First-principles data

| crystal | space group | system | experiment | method | remark | result |
|---|---|---|---|---|---|---|
| MgTl2SiS4 | No. 121 | - | - | GGA-PBEsol | doubtful | mean electronic relative permittivity 7.665; long-wavelength refractive index (mean over directions) 2.768 |
| HfPb2SiO8 | No. 119 | - | - | GGA-PBEsol | doubtful | mean electronic relative permittivity 6.066; long-wavelength refractive index (mean over directions) 2.463 |
| ordered Mg0.25Cd0.75S0.75Se0.25 | No. 8 | - | - | GGA-PBEsol | doubtful | mean electronic relative permittivity 5.864; long-wavelength refractive index (mean over directions) 2.422 |
| RbScF2Cl2 | No. 123 | - | - | GGA-PBEsol | - | mean electronic relative permittivity 2.739; long-wavelength refractive index (mean over directions) 1.655; birefringence (extraordinary less ordinary index) 0.144 |
| Cs2K2BeAs2 | R-3m | - | - | GGA-PBEsol | doubtful | mean electronic relative permittivity 5.024; long-wavelength refractive index (mean over directions) 2.241 |
| PbB2SnO6 | No. 148 | - | - | DFT-LDA | - | mean electronic relative permittivity 3.993; long-wavelength refractive index (mean over directions) 1.998; birefringence (extraordinary less ordinary index) -0.104 |
| Sr2Ca4TeSe5 | No. 5 | - | - | r2SCAN+D3(BJ) | - | mean electronic relative permittivity 5.100; long-wavelength refractive index (mean over directions) 2.258 |
| CsScCdBr6 | P312 | - | - | GAM | - | mean electronic relative permittivity 3.175; long-wavelength refractive index (mean over directions) 1.782; birefringence (extraordinary less ordinary index) -0.167 |
| ordered NaBeAs0.25P0.75 | No. 44 | - | - | r²SCAN | - | mean electronic relative permittivity 6.660; long-wavelength refractive index (mean over directions) 2.581 |
| ordered Ba0.5Sr0.5HN | No. 38 | - | - | r²SCAN | - | mean electronic relative permittivity 4.157; long-wavelength refractive index (mean over directions) 2.039 |
| Zn2Hf2S5O | No. 1 | - | - | GGA-PBEsol | - | mean electronic relative permittivity 8.492; long-wavelength refractive index (mean over directions) 2.914 |
| lithium hafnium oxide Li2HfO3 | No. 12 | - | - | r2SCAN+D3(BJ)-ATM | - | mean electronic relative permittivity 3.595; long-wavelength refractive index (mean over directions) 1.896 |
| CsBrF2 | P63/mmc | - | - | GGA-PBEsol | - | mean electronic relative permittivity 2.204; long-wavelength refractive index (mean over directions) 1.485; birefringence (extraordinary less ordinary index) 0.181 |
| SiO2 | No. 1 | - | SiO2 (amorphous): electronic permittivity = 2.15 (high-frequency dielectric constant); SiO2 (quartz, P3121): refractive index = 1.542 (single crystal, at 589.3 nm, birefringent) | r²SCAN | - | mean electronic relative permittivity 1.976; long-wavelength refractive index (mean over directions) 1.406 |
| InGaAl2O6 | R3m | - | - | N12 | - | mean electronic relative permittivity 3.664; long-wavelength refractive index (mean over directions) 1.914; birefringence (extraordinary less ordinary index) -0.036 |
| ordered Cd0.25Zn0.75Se0.75Te0.25 | No. 160 | - | - | r²SCAN | doubtful | mean electronic relative permittivity 6.870; long-wavelength refractive index (mean over directions) 2.621 |
| barium yttrium oxide Ba2Y2O5 | No. 12 | uniaxial strain ε = -4.5% along [100] | - | r2SCAN+D3(BJ)-ATM | - | mean electronic relative permittivity 3.952; long-wavelength refractive index (mean over directions) 1.988 |
| LiLuC2O6 | No. 148 | - | - | r2SCAN+D3(BJ)-ATM | - | mean electronic relative permittivity 2.899; long-wavelength refractive index (mean over directions) 1.703; birefringence (extraordinary less ordinary index) -0.215 |
| LaTlSeTe | No. 160 | - | - | GGA-PBEsol | - | mean electronic relative permittivity 9.121; long-wavelength refractive index (mean over directions) 3.020 |
| molybdenum tungsten nitride MoW2N6 | No. 21 | at 1 GPa | - | r²SCAN | doubtful | mean electronic relative permittivity 10.14; long-wavelength refractive index (mean over directions) 3.185 |
| lanthanum gold oxide LaAuO2 | No. 166 | at 12 GPa | - | DFT-LDA | - | mean electronic relative permittivity 5.497; long-wavelength refractive index (mean over directions) 2.345; birefringence (extraordinary less ordinary index) -0.082 |
| ordered Cs0.5Rb0.5HSe | No. 1 | - | - | GGA-PBEsol | - | mean electronic relative permittivity 3.198; long-wavelength refractive index (mean over directions) 1.788 |
| sodium lithium titanium oxide Na2Li2TiO4 | No. 12 | - | - | r2SCAN+D3(BJ)-ATM | - | mean electronic relative permittivity 3.443; long-wavelength refractive index (mean over directions) 1.855 |
| NaAlSnTe4 | I-4 | - | - | GGA-PBEsol | doubtful | mean electronic relative permittivity 7.857; long-wavelength refractive index (mean over directions) 2.803 |
| InMoO4F | No. 12 | - | - | r²SCAN | - | mean electronic relative permittivity 2.915; long-wavelength refractive index (mean over directions) 1.707 |
| copper niobium oxide CuNbO3 | No. 12 | +2.4% biaxial (001) strain at constant perpendicular cell length | - | GGA-PBEsol | doubtful | mean electronic relative permittivity 6.356; long-wavelength refractive index (mean over directions) 2.521 |
| rubidium strontium cadmium chloride Rb2SrCdCl6 | No. 225 | - | - | AK13 | - | mean electronic relative permittivity 2.303; long-wavelength refractive index (mean over directions) 1.518; birefringence (extraordinary less ordinary index) 0.000 |
| strontium hafnium oxide Sr2Hf3O8 | No. 12 | - | - | SOGGA | - | mean electronic relative permittivity 3.797; long-wavelength refractive index (mean over directions) 1.948 |
| ordered Sr0.5Ca0.5BiF5 | No. 5 | - | - | GGA-PBEsol | - | mean electronic relative permittivity 3.051; long-wavelength refractive index (mean over directions) 1.747 |
| cesium silver zirconium sulfide Cs2Ag2ZrS4 | No. 21 | - | - | r²SCAN | - | mean electronic relative permittivity 4.345; long-wavelength refractive index (mean over directions) 2.084 |
| ordered Mg0.4Cd0.6Se0.6S0.4 | No. 8 | - | - | GGA-PBEsol | - | mean electronic relative permittivity 5.893; long-wavelength refractive index (mean over directions) 2.427 |
| calcium magnesium selenide Ca5MgSe6 | No. 8 | - | - | r²SCAN | - | mean electronic relative permittivity 3.753; long-wavelength refractive index (mean over directions) 1.937 |